| formula | space group | case | method | remark | result |
|---|---|---|---|---|---|
| OH-terminated α-cristobalite SiO$_2$(101) with 4.9 single Si-OH groups per nm² | - | band of the antisymmetric C-H stretch of CH3 bonded to N (the higher in wavenumber of 2 such; 3 modes per cell) at the reacting site before the step O-Hf(C5H5)(NMe2)2* → O-HfH(C5H5)(NMe2)* + MeN=CH2 (earlier: HfCp(NMe2)3 binds at O-H and loses NMe2 as HNMe2), computational cell 1.6 nm² in area | DFT-PBEsol | - | mean bond distance of the stretching bonds 1.103 Å |
| O_i defect in amorphous In-Ga-Zn oxide, cation ratio In:Ga:Zn = 3:1:1 | - | charge 0, as a peroxide ion, with O bonded to Ga at 1.89 Å, In at 2.23 Å, and O bonded to Zn at 2.03 Å, In at 2.24 Å | DFT-r2SCAN | a learned potential made the glass | d(O–O) 1.470 Å; highest defect-mode frequency in the harmonic, fixed-host approximation 906 cm^-1; average Bader charge of those O atoms -0.71 e |
| pristine W(110) | - | reaction ethanedithiol → C2H5S2* + H* (ethanedithiol = 1,2-ethanedithiol), 1.13 nm² of surface per supercell | RPBE//r2SCAN+rVV10 | not checked against measurements | ΔE, separated reactants → adsorbed products -2.96 eV |
| decomposition of chemisorbed or physisorbed AlH(CH$_3$)$_2$ to surface-bound Al(CH$_3$)$_2$ and H on Al/Ir-terminated IrAl(110) | - | - | rev-vdW-DF2 | this method puts whole depositions too far uphill; a bond is so stretched that an adsorbate may be little more than its pieces | reaction energy for separately adsorbed reactants and products -0.04 eV |
| amorphous In-Ga-Zn-O (In:Ga:Zn = 2:1:1) | - | O atom (bonded to 2 In and 1 Ga; 2.61 Å from the defect) at an O vacancy holding two H (charge 0; as two H on metals; the missing O was bonded to 2 Ga and 1 Zn; nearest metals Ga at 1.9 Å, Zn at 1.9 Å, Ga at 2.2 Å, Ga at 2.8 Å and In at 3.6 Å) | DFT-r2SCAN | not checked against measurements; a learned potential made the glass; includes a lasting rearrangement of the glass; with the core hole its sign may differ | initial-state O 1s core-level shift (CLS) from the mean O binding energy in the defect-free film -0.17 eV; initial-state O 1s core-level binding energy shift relative to the same atom in the defect-free structure 0.16 eV |
| bare Ru(0001) | - | reaction Ru(dmbd)(CO)3 → Ru(dmbd)(CO)2* + CO* (Ru(dmbd)(CO)3 = tricarbonyl(2,3-dimethylbutadiene)ruthenium) at a full inhibitor layer of aniline (bound by aniline → C6H6N* + ½ H2; 1.9 per nm²), less one molecule per cell,, 1.57 nm² cell, gas at 10 Pa | transition-state theory on optB88-vdW//r2SCAN+rVV10 | not checked against measurements; an upper limit; with estimated vibrations | log10 of the reaction probability per surface collision at 250 °C 0.0 |
| gas-phase protolysis Si(CH3)3(N(CH3)2) + HCOOH → Si(CH3)2(N(CH3)2)(OCHO) + CH4 | - | - | transition-state theory with Eckart tunneling on ωB97M-V//ωB97X-D3(BJ) | this method missed its lab check on rates | log10 of the high-pressure-limit rate constant (cm³ molecule⁻¹ s⁻¹) at 100 °C -36.9; log10 of the high-pressure-limit rate constant (cm³ molecule⁻¹ s⁻¹) at 200 °C -32.5; log10 of the high-pressure-limit rate constant (cm³ molecule⁻¹ s⁻¹) at 300 °C -29.6; log10 of the high-pressure-limit rate constant (cm³ molecule⁻¹ s⁻¹) at 400 °C -27.4 |
| tetragonal Mg$_2$Ir$_5$BeB$_2$ | P4/mbm | cell and coordinates from the r²SCAN meta-GGA | r2SCAN with spin–orbit coupling + Boltzmann transport with a constant relaxation time | the same calculation in r2SCAN missed its lab check on Hall coefficients for a constant mean free path; may not be converged; so anisotropic that a polycrystal's value can lie far from the mean | ordinary Hall coefficient for B ∥ a and ω$_{cτ}$ ≪ 1 at 295 K (R$_H$ < 0 for electrons) 0.677 ×10⁻¹⁰ m³/C; ordinary Hall coefficient R$_0$ in the low-field limit (T = 295 K, H ∥ c, negative for electrons) 7.14 ×10⁻¹⁰ m³/C; directionally averaged low-field Hall coefficient R$_0$ at T = 295 K 2.83 ×10⁻¹⁰ m³/C |
| anatase TiO2 with 6 Zr for Ti in 8 formula units | - | one quasi-random cell, stress-free | HSE06 on r2SCAN+rVV10 geometries | the same calculation in r2SCAN+rVV10 missed its lab check; these methods wrongly put other TiO2 phases below rutile | energy relative to rutile -91.0 meV per formula unit |
| Σ9(221)[1$\bar{1}$0] STGB in CsCl-type NiAl with Cu substituted for Ni | - | 4.06 at/nm² of solute | LAK + Landauer transport | the same calculation in r2SCAN missed its lab check on pure metals' clean boundaries; a lower structure may exist; may not be converged | excess specific resistance relative to the clean boundary -0.14 fΩ m²; area-normalized resistance 1.04 fΩ m²; average electron reflection coefficient 52.4 %; Landauer G/A 0.5036 ×10¹⁵ S/m² |
| Ca and Si co-doped wurtzite AlN (8.33% and 8.33% of cation sites, respectively) | - | (0001) film, 0% biaxial strain, Al$_{40}$Ca$_4$Si$_4$N$_{48}$ SQS cell, homogeneous polarization switching via the h-BN-like structure | DFT (LDA) | the same calculation in r2SCAN+rVV10 missed its lab check; real films switch at far lower fields | forward intrinsic coercive field (maximum-slope estimate from the switching path) 39.0 MV/cm; homogeneous-switching coercive field from the path's steepest slope, backward 39.4 MV/cm |
| Σ89 (850)[001] symmetric tilt grain boundary in fcc Ir | - | - | PBEsol with spin–orbit coupling + Landauer transport | the same calculation in r2SCAN missed its lab check | area-normalized resistance 0.536 fΩ m²; average electron reflection coefficient 51.1 %; Landauer G/A 0.9525 ×10¹⁵ S/m² |